Calculated properties

crystal & space group & functional & result \\
\hline
Zr$_8$Al$_2$C$_3$N$_3$ & P$\bar{3}$m1, No. 164 & r2SCAN & resistivity–mean free path product along the worst axis 49.9 ×10⁻¹⁶ Ω m² \\
KMnScF$_6$ & P$\bar{3}$1c, No. 163 & r2SCAN+U & Bader partial charge averaged over K sites 0.92 e; Bader partial charge averaged over Mn sites 1.65 e; Bader partial charge averaged over Sc sites 2.24 e; Bader partial charge averaged over F sites -0.80 e \\
LiSn$_3$I$_8$ & R$\bar{3}$m, No. 166 & r2SCAN+rVV10 & real dielectric function ε$_1$(633 nm) 6.7; imaginary part of the dielectric function at 633 nm 1.1 \\
K$_3$NS$_2$O$_6$·H$_2$O & P$\bar{1}$, No. 2 & r2SCAN & calculated bandgap energy 5.51 eV \\
MgSO3 & R-3 & HSE06 & calculated bandgap energy 6.44 eV \\
C$_{13}$H$_{12}$N$_2$O$_3$ & P$\bar{1}$, No. 2 & r2SCAN+rVV10 shifted to the HSE06 gap & absorption threshold for vertical transitions at α = 1 μm⁻¹ 4.69 eV; calculated onset energy in excess of the band gap E$_g$ 0.67 eV; absorption threshold for vertical transitions at α = 10 μm⁻¹ 4.99 eV; direct-transition absorption coefficient α(589 nm) 0.00 per μm; photovoltaic efficiency limit of a 0.5 μm film from direct optical transitions 0.0 % \\
Ba3GdTiS6 & R-3c & HSE06 & calculated bandgap energy 1.99 eV \\
C$_{32}$H$_{20}$Cl$_4$F$_6$N$_4$NiS$_2$ & P$\bar{1}$, No. 2 & r2SCAN+rVV10 & N 2p orbital occupancy per atom 3.6; band center ε_2p − E$_{VBM}$ of occupied N states -2.69 eV; H 1s orbital occupancy per atom 0.7; band center ε_1s − E$_{VBM}$ of occupied H states -6.27 eV; Ni 3d orbital occupancy per atom 8.6; band center ε_3d − E$_{VBM}$ of occupied Ni states -1.11 eV \\
Cd$_5$SeS$_4$ & R3m, No. 160 & r2SCAN+rVV10 & effective mass of conduction electrons within the a–b plane 0.15 m_0; conduction-band effective mass along c 0.15 m_0 \\
NH$_4$K$_5$Zn$_4$Sn$_5$S$_{17}$ & I$\bar{4}$m2, No. 119 & r2SCAN+rVV10 & Zn-site V$_{zz}$ 1.82 ×10²¹ V/m²; Zn quadrupolar asymmetry parameter η$_Q$ 0.22; magnitude of C$_Q$(Zn) 5.37 MHz; highest zero-field quadrupole resonance frequency of the Zn nuclei 1.60 MHz; N-site V$_{zz}$ 0.068 ×10²¹ V/m²; N quadrupolar asymmetry parameter η$_Q$ 0.00 \\
La$_2$CuSe & Cmcm, No. 63 & r2SCAN+rVV10 & average QTAIM atomic volume of La 25.2 Å^3; average QTAIM atomic volume of Cu 25.7 Å^3; average QTAIM atomic volume of Se 31.8 Å^3 \\
La2TiRh4Si3 & P-4m2 & r2SCAN & V/N 17.9 Å³ per atom \\